Calculated properties

formula & system & method & remark & ΔE of reaction with adsorbates at infinite separation [eV] \\
\hline
the reaction Ru(dmbd)* + O* → Ru* + CH3C(CH2)C(CH2)(CH3)O* on Ru(0001) & dmbd: 2,3-dimethylbutadiene & rev-vdW-DF2 & this method puts whole depositions too far uphill & 1.17 \\